An I atom (bonded to Si of the surface; accepting an H bond from O) of reacted HI (split into I (on Si) and H (on Si)) on Si(100)-(2×1), with one OH and one H on each dimer, and every OH on the same side of the row (coverage 0.85 per nm²) was studied in PBEsol ΔSCF on r2SCAN+rVV10 geometries (remark: not checked against measurements; the surface is metastable, as it has a lower form; other products may be lower), where its I 3d5/2 binding energy shift relative to I bonded to H in gas-phase HI equals -3.33 eV.